Computed values

r²SCAN gives NaFe5O8 (space group R-3m) a total magnetic moment per atom of 0.36 μB/atom.
r²SCAN gives In2Ga2P3As (space group R3m) ([0001] axis strained uniaxially by +1.5%) a me* of 0.07 m0.